Compound  Space group  Functional  net magnetization [Bohr magnetons per atom]
NaGaSi2O6  P43212  r²SCAN  0.0